Calculated properties

With RPBE ΔSCF on r²SCAN+rVV10 geometries, we obtain for a C atom (in C2H5; bonded to 3 H and C) of the adsorbed product of the step ZnEt2 → ZnEt* + Et* on clean Pd(111) surface (coverage 0.95 per nm²) (remark: its lab check passed, but had no case like this; the product may have lower forms) a C 1s core-level binding energy (CLBE, Fermi-level reference, aligned to one measured peak) of 283.85 eV.

Calculations on a free-standing 0.78 nm diameter [10-10] nanowire of Ti (P6_3/mmc, no. 194) (14 atoms per repeat, 300 K, current along the wire) with r2SCAN (remark: not checked against measurements; partly reconstructed from the ideal cut; a lower magnetic state may have been missed; magnetic here, unlike the bulk, perhaps spuriously; functionals differ widely on its moments) yield a G_ball of 4.04 G₀, a ballistic conductance per unit area of 0.657 ×10¹⁵ S/m², a (G_bal/A)/(G_bal/A)_bulk of 1.11, a fraction of bulk conductivity at the same constant scattering time of 0.960 and a percentage of ballistic conductance carried by majority-spin electrons of 38 %.

Calculations on interstitial O near the interface of amorphous Al2O3 on amorphous InGaZn4O7 (5.7 Å into the amorphous InGaZn4O7 from interface 1, bonded to 1 Ga + 2 Zn at charge +1, bonded to 3 Ga at charge -2) with r2SCAN (remark: one site in one model; the glass itself may hold the carrier; the defect moves or rebonds away from this site; the same calculation in HSE06 missed its lab check) yield a +1/0 CTL referenced to the VBM of amorphous InGaZn4O7 of 0.16 eV.

With PBEsol, we obtain for vacancy-mediated F diffusion on the O sublattice in cubic Sc2O3 (Ia-3, no. 206) (path: the lowest for long-range travel, charge +3) (remark: the pair may not be bound; a rival form or path lies close; not checked against measurements) a volume of migration, defined as +∂Em/∂p of 3.4 Å³, a minimum ∂Em/∂ε_biax over orientations, (001) plane, tensile strain positive of -82 meV/%, a dE_m/dε for in-plane biaxial strain, (001) plane (ε > 0 in tension, max. over orientations) of -14 meV/%, a min. dE_m/dε over orientations (uniaxial stress ∥ [110], tensile ε > 0) of -46 meV/% and a max. dE_m/dε over orientations (uniaxial stress ∥ [110], tensile ε > 0) of 19 meV/%.